DFT results

According to PBEsol, Al diffusion along the Σ17 (410)[001] symmetric tilt grain boundary in fcc Cu (remark: the same calculation in r2SCAN missed its lab check) has an Al_Cu–V_Cu pair migration barrier along [001] of 0.74 eV and an aluminum interstitial or interstitialcy migration barrier in the [001] direction of 0.48 eV.